Computed values

C2H8Cl5Hg2N (space group P21/c)
functional: r2SCAN+rVV10
formation energy: -0.5 eV per atom

FrAcS2 (space group R-3m, No. 166)
functional: r2SCAN + SOC
r2SCAN gap with the coupling: 2.90 eV

C8H14CoO12 (space group P-1)
functional: r2SCAN+U+rVV10
hole mass (at 11° from [10−1]): 11 m_e
hole mass (at 25° from [101]): 20 m_e

KMnThSe4 (space group P21/m, No. 11)
functional: r2SCAN+rVV10
sizes of spin moments (with spin-orbit coupling, Mn): 3.93 μB

TaNbPdPt (space group P4mm, No. 99)
functional: r²SCAN
electrons per atom (filled shells, Pt 5d): 8.9
band centre from the Fermi level (filled shells, Pt 5d): -4.09 eV

HoSeF (space group Pnma)
functional: r2SCAN shifted to the HSE06 gap
refractive index at 589 nm (along a): 2.44
refractive index at 589 nm (along b): 2.28
refractive index at 589 nm (along c): 2.34

KPb2MnBr8 (space group P2/m, No. 10)
functional: r2SCAN+U+rVV10
band centre from the Fermi level (filled shells, Mn 3d): -3.66 eV
electrons per atom (filled shells, Br 4p): 5.5
band centre from the Fermi level (filled shells, Br 4p): -1.65 eV

Na5NiO2(CO3) (space group Pmm2, No. 25)
functional: r2SCAN+U
electron effective mass: 0.80 electron masses